Computed values

chalcopyrite AgAlTe2(101)/rhombohedral Bi2GeTe4(0001) was studied in r²SCAN+rVV10, where its work of separation equals 0.22 J/m², its shortest distance across equals 2.94 Å and its interface dipole equals 0.23 eV.

Within r²SCAN+rVV10, the Cu3Au(111)/Mo2B(101) (CuAl2 type) interface is found to have a work of separation of 3.50 J/m², a work of adhesion (at most twice the metal's surface energy) of 3.26 J/m², a contact angle of 0 degrees and a spacing of 1.79 Å.

the Ag(001)/Si-terminated Ti3SiC2(0001) (312 MAX type) interface was studied in r²SCAN+rVV10, where its work of separation equals 2.21 J/m², its work of adhesion (at most twice the metal's surface energy) equals 2.21 J/m², its contact angle equals 45 degrees and its spacing equals 1.99 Å.

Within r²SCAN+rVV10, tetragonal HfSiS(001)/CdSb-type ZnAs(100) (remark: this method failed a lab check: work of separation) is found to have a work of separation of 0.25 J/m².

cubic PtSn2(111)/tetragonal InGaP2(100) [zincblende (110)] was studied in r²SCAN+rVV10 (remark: this method failed a lab check: work of separation), where its work of separation equals 0.98 J/m².

R-3c Ga2O3(01-12) on Cmc21 Ge2ON2(110) was studied in r²SCAN+rVV10, where its work of separation equals 2.61 J/m², its shortest distance across equals 1.79 Å and its interface dipole equals -0.14 eV.

chalcopyrite CuAlTe2(001)/chalcopyrite ZnSnSb2(100) was studied in r²SCAN+rVV10, where its work of separation equals 1.42 J/m², its shortest distance across equals 2.53 Å and its interface dipole equals 0.99 eV.

Within r²SCAN+rVV10, hexagonal AuSn(10-11)/tetragonal BaNb7O9(001) is found to have a work of separation of 1.04 J/m², a shortest distance across of 2.36 Å and a contact potential of 3.41 eV.

tetragonal NbAs(103)/rhombohedral Bi(0001) was studied in r²SCAN+rVV10, where its work of separation equals 0.70 J/m², its shortest distance across equals 2.95 Å and its contact potential equals 0.74 eV.

the Ag(001)/NiSi2(110) (fluorite type) interface was studied in r²SCAN+rVV10, where its work of separation equals 2.02 J/m², its work of adhesion (at most twice the metal's surface energy) equals 2.02 J/m², its contact angle equals 56 degrees and its spacing equals 2.11 Å.

Within r²SCAN+rVV10, hexagonal NbAu2(11-20)/stannite Ag2ZnSnS4(001) (remark: this method failed a lab check: work of separation) is found to have a work of separation of 1.62 J/m².

cubic CsAu(110)/cubic MnO(100) was studied in r²SCAN+rVV10, where its work of separation equals 0.65 J/m², its shortest distance across equals 2.75 Å and its interface dipole equals -0.88 eV.

the Rh(001)/Ti2N(111) (anti-rutile type) interface was studied in r²SCAN+rVV10 (remark: this method failed its lab check), where its work of separation equals 4.52 J/m², its work of adhesion (at most twice the metal's surface energy) equals 4.52 J/m² and its contact angle equals 62 degrees.

I-42d AgInS2(110) on P-4m2 AlInP2(100) [zincblende (110)], fit 3 was studied in r²SCAN+rVV10, where its work of separation equals 0.87 J/m², its shortest distance across equals 2.15 Å and its interface dipole equals 0.15 eV.

Within r²SCAN+rVV10, InSe(0001) [P63/mmc]/hexagonal CdS(10-10) is found to have a work of separation of 0.33 J/m², a shortest distance across of 3.04 Å and an interface dipole of -0.69 eV.

hexagonal SrAg5(10-10)/trigonal BaSb2O6(11-20) was studied in r²SCAN+rVV10 (remark: this method failed a lab check: work of separation), where its work of separation equals 2.13 J/m².